{"compound": "first intermediate in the aqueous cleavage of the Si-N bond of Si(OSiH3)2(NH2)-NHSiH3 (a cluster model of silicon oxynitride) by HF2⁻ with NH4⁺", "system": "3 further explicit waters, etchant at 1 mol/L, its parts already together, associative path; at this point: adduct", "method": "ωB97M-V/SMD//B3LYP-D4", "Wiberg bond index of the Si–N bond to the leaving group": 0.76, "q_IAO(central Si) [e]": 1.83, "IAO charge on the leaving N [e]": -1.18, "Si–F Wiberg index for the newly created bond": 0.46}
{"compound": "intermediate in the aqueous cleavage of the Si-N bond of Si(OH)3-NHSiH3 (a cluster model of silicon nitride) by water", "system": "6 further explicit waters, in pure water, associative path; at this point: adduct", "method": "ωB97M-V/SMD//B3LYP-D4", "Wiberg bond index of the Si–N bond to the leaving group": 0.41, "q_IAO(central Si) [e]": 1.82, "IAO charge on the leaving N [e]": -0.93}
{"compound": "first intermediate in the NH3-assisted hydrolysis of the Si-N bond of the silicon nitride cluster model Si(OH)3-NHSi(OH)3 in aqueous solution", "system": "3 further explicit waters, etchant at 1 mol/L, associative path; at this point: adduct", "method": "ωB97M-V/SMD//B3LYP-D4", "Wiberg bond index of the Si–N bond to the leaving group": 0.71, "q_IAO(central Si) [e]": 1.82, "IAO charge on the leaving N [e]": -1.21}
{"compound": "TS-1 of the aqueous Si–N bond cleavage of Si(NHSiH3)(OH)2–NHSiH3 (cluster representing Si3N4) by HF2⁻ with NH4⁺", "system": "3 further explicit waters, etchant at 1 mol/L, its parts already together, associative path; at this point: Si-F forms", "method": "ωB97M-V/SMD//B3LYP-D4", "Wiberg bond index of the Si–N bond to the leaving group": 0.75, "q_IAO(central Si) [e]": 1.82, "IAO charge on the leaving N [e]": -1.19, "bond order (Wiberg) of the nascent Si–F bond": 0.17}
{"compound": "the second transition state in the aqueous cleavage of the Si-N bond of Si(NH2)3-NH2 (a cluster model of silicon nitride) by OH⁻", "system": "2 further explicit waters, etchant at 1 mol/L, associative path; at this point: H transfer", "method": "ωB97M-V/SMD//B3LYP-D4", "Wiberg bond index of the Si–N bond to the leaving group": 0.51, "q_IAO(central Si) [e]": 1.70, "IAO charge on the leaving N [e]": -0.91}
{"compound": "the fifth transition state in the aqueous cleavage of the Si-N bond of SiF2-NH in the ring SiF2NH(SiH2NH) (a cluster model of silicon nitride) by H3PO4", "system": "3 further explicit waters, etchant at 1 mol/L, associative path; at this point: Si-N breaks", "method": "ωB97M-V/SMD//B3LYP-D4", "Wiberg bond index of the Si–N bond to the leaving group": 0.08, "q_IAO(central Si) [e]": 1.94, "IAO charge on the leaving N [e]": -1.02}
{"compound": "fourth transition state in the aqueous cleavage of the Si-N bond of SiF2-NH in the ring SiF2NH(SiH2NH)3 (a cluster model of silicon nitride) by HF2⁻", "system": "3 further explicit waters, etchant at 1 mol/L, associative path; at this point: Si-N breaks and H transfer", "method": "ωB97M-V/SMD//B3LYP-D4", "Wiberg bond index of the Si–N bond to the leaving group": 0.12, "q_IAO(central Si) [e]": 1.93, "IAO charge on the leaving N [e]": -0.99}
{"compound": "Si(OH)3-N(CH3)SiH3 cluster model of SiCN at the second transition state of H3PO4-mediated Si–N bond hydrolysis in water", "system": "3 further explicit waters, etchant at 1 mol/L, associative path; at this point: H transfer", "method": "ωB97M-V/SMD//B3LYP-D4", "Wiberg bond index of the Si–N bond to the leaving group": 0.41, "q_IAO(central Si) [e]": 1.84, "IAO charge on the leaving N [e]": -0.78}
{"compound": "second intermediate in the aqueous cleavage of the Si-N bond of Si(OSi(OH)3)(OH)2-NHSiH3 (a cluster model of nitride with silica on it) by F⁻ with NH4⁺", "system": "3 further explicit waters, etchant at 1 mol/L, its parts already together, associative path; at this point: adduct", "method": "ωB97M-V/SMD//B3LYP-D4", "Wiberg bond index of the Si–N bond to the leaving group": 0.42, "q_IAO(central Si) [e]": 1.90, "IAO charge on the leaving N [e]": -0.94, "Si–F Wiberg index for the newly created bond": 0.49}
{"compound": "the intermediate in the aqueous cleavage of the Si-N bond of Si(OH)3-N(CH3)SiH3 (a cluster model of SiCN) by HF with H3O⁺", "system": "3 further explicit waters, etchant at 1 mol/L, its parts already together, associative path; at this point: adduct", "method": "ωB97M-V/SMD//B3LYP-D4", "Wiberg bond index of the Si–N bond to the leaving group": 0.41, "q_IAO(central Si) [e]": 1.90, "IAO charge on the leaving N [e]": -0.78, "Si–F Wiberg index for the newly created bond": 0.52}
{"compound": "TS3 for Si–N cleavage in Si(NH2)2(OH)-NHSiH3 (Si3N4 cluster model) by H3PO4 in water", "system": "1 further explicit water, etchant at 1 mol/L, associative path; at this point: H transfer", "method": "ωB97M-V/SMD//B3LYP-D4", "Wiberg bond index of the Si–N bond to the leaving group": 0.60, "q_IAO(central Si) [e]": 1.78, "IAO charge on the leaving N [e]": -1.08}
{"compound": "the first intermediate in the aqueous cleavage of the Si-N bond of Si(OSiH3)2(NH2)-NHSiH3 (a cluster model of silicon oxynitride) by HF with H3PO4", "system": "3 further explicit waters, etchant at 1 mol/L, its parts already together, associative path; at this point: adduct", "method": "ωB97M-V/SMD//B3LYP-D4", "Wiberg bond index of the Si–N bond to the leaving group": 0.80, "q_IAO(central Si) [e]": 1.80, "IAO charge on the leaving N [e]": -1.17}